Computed values

Task: estimate the DFT-PBE result for ordered Sc0.6In0.4N (C2/m).
Answer: volume 12.1 Å³ per atom

Q: What does PET-OMat-S (machine-learned potential) give for AgSbSe2 (P4/mmm)?
A: The volume is 24.1 Å³ per atom.